Compound & Space group & Case & Functional & Remark & Result \\
\hline
Bi2Ge3O9 & P63/m & Ag substituting for Bi, 1 in 4 & WC & - & net magnetic moment of the simulation cell (spin only) 1.999 μ_B; largest on-site spin moment 0.610 μ_B \\
CdHg2SeTe2 & I-4m2 & Sb_Te, 1 out of 10 & r2SCAN & doubtful & net magnetic moment of the simulation cell (spin only) 0.243 μ_B; largest on-site spin moment 0.036 μ_B \\
scheelite-type zirconium germanate & - & W_Zr, 1 out of 4 & r2SCAN+rVV10 & doubtful: the run may have ended in a false, metastable or unconverged electronic or spin state & net magnetic moment of the simulation cell (spin only) 2 μ_B; largest on-site spin moment 1.205 μ_B \\
Al3NP2 & P63mc & neutral Al vacancy (next to 1 N), 48-atom cell & PBEsol & doubtful & net magnetic moment of the simulation cell (spin only) 0.324 μ_B; largest on-site spin moment 0.079 μ_B \\
thortveitite-type scandium pyrogermanate & - & vanadium-for-Ge substitution, 1 out of 6 & PBEsol & - & net magnetic moment of the simulation cell (spin only) 1 μ_B; largest on-site spin moment 0.719 μ_B \\
TiBi2FeO6 & R3 & neutral O vacancy (4-fold site), 30-atom cell & r2SCAN+rVV10 & - & net magnetic moment of the simulation cell (spin only) 12 μ_B; largest on-site spin moment 3.473 μ_B \\
pyrochlore lanthanum stannate & - & Pr_La, 1 out of 8 & r2SCAN & doubtful: the cell isn't fully relaxed & net magnetic moment of the simulation cell (spin only) 2 μ_B; largest on-site spin moment 1.887 μ_B \\
ScBiSe3 & R3m & Ti substituting for Sc, 25% Ti & LDA & - & net magnetic moment of the simulation cell (spin only) 1 μ_B; largest on-site spin moment 0.913 μ_B \\
MgCN2 (magnesium cyanamide) & P63/mmc & B_C, 25% B substitution & WC & doubtful & net magnetic moment of the simulation cell (spin only) 0.307 μ_B; largest on-site spin moment 0.075 μ_B \\
NaSr2RuO6 & P21/c & neutral Ru-on-Na antisite, 40-atom cell & PBEsol & doubtful: the moment doesn't fit the electron count, so bands are partly filled on this k-mesh & net magnetic moment of the simulation cell (spin only) 10.78 μ_B; largest on-site spin moment 1.500 μ_B \\
Na6Np2O7N & P1 & dopants far apart & PBEsol+SOC & doubtful: the moment doesn't fit the electron count, so bands are partly filled on this k-mesh & net magnetic moment of the simulation cell (spin only) 4.575 μ_B; largest on-site spin moment 1.548 μ_B; maximum absolute m_orb over all atomic sites 1.443 μ_B \\
TiSiO4 (titanium orthosilicate) & F-43m & Al_Ti, 1 out of 4 & PBEsol+U & - & net magnetic moment of the simulation cell (spin only) 0.984 μ_B; largest on-site spin moment 0.132 μ_B \\
Rb4SSe & R-3m & Sr substituting for Rb (10-fold site), 1 in 16 & r2SCAN & doubtful: the moment doesn't fit the electron count, so bands are partly filled on this k-mesh & net magnetic moment of the simulation cell (spin only) 0.750 μ_B; largest on-site spin moment 0.071 μ_B \\
CaMg6ZnO8 & P4/mmm & neutral Mg vacancy (site 3 of 3), 32-atom cell & HLE17 & doubtful & net magnetic moment of the simulation cell (spin only) 2 μ_B \\
BeHgZn2S4 & R3m & Cu_Zn (site 2 of 2), 1 out of 8 & r2SCAN & doubtful: the moment doesn't fit the electron count, so bands are partly filled on this k-mesh & net magnetic moment of the simulation cell (spin only) 0.778 μ_B; largest on-site spin moment 0.216 μ_B \\
Ta2O5 (tantalum pentoxide) & Cmmm & F_O (site 2 of 3), 5% F substitution & PBEsol & doubtful & net magnetic moment of the simulation cell (spin only) 0.173 μ_B; largest on-site spin moment 0.027 μ_B \\
BaCa2P2 & P-3m1 & V_Ca^{0}, calculated in a cell of 45 atoms & r2SCAN & - & net magnetic moment of the simulation cell (spin only) 2 μ_B; largest on-site spin moment 0.391 μ_B \\
ordered GaTe0.5Se0.25S0.25 & - & V_Ga^{0} (site 6 of 8) in a sheet, calculated in a cell of 32 atoms & PBEsol+D3 & doubtful & net magnetic moment of the simulation cell (spin only) 0.333 μ_B; largest on-site spin moment 0.128 μ_B \\
Li4CuNBr2 & Immm & Te substituting for Br, 1 in 10 & PBEsol & - & net magnetic moment of the simulation cell (spin only) 1 μ_B; largest on-site spin moment 0.110 μ_B \\
clinopyroxene MgGeO3 & C2/c & Mo substituting for Mg (site 2 of 2), 8.33% Mo & PBEsol & doubtful: the moment doesn't fit the electron count, so bands are partly filled on this k-mesh & net magnetic moment of the simulation cell (spin only) 3 μ_B; largest on-site spin moment 1.833 μ_B \\
NiCr2TiO6 & R3 & Zr_Ti, 1 out of 4 & PBEsol & - & net magnetic moment of the simulation cell (spin only) 16 μ_B; largest on-site spin moment 2.465 μ_B \\
Zn2Cr3GaSe8 & R-3m & Ga_Cr^{0}, calculated in a cell of 28 atoms & PBEsol & not the ground state & net magnetic moment of the simulation cell (spin only) 14.95 μ_B; largest on-site spin moment 2.858 μ_B \\
RaHN & I4mm & C_N, 1 out of 8 & PBEsol+SOC & - & net magnetic moment of the simulation cell (spin only) 0.990 μ_B; largest on-site spin moment 0.330 μ_B; maximum absolute m_orb over all atomic sites 0.065 μ_B \\
BaCa2ZnSe4 & Cmcm & Lu_Ba, 25% Lu substitution & LDA+U & doubtful & net magnetic moment of the simulation cell (spin only) 0.002 μ_B; largest on-site spin moment 0.000 μ_B \\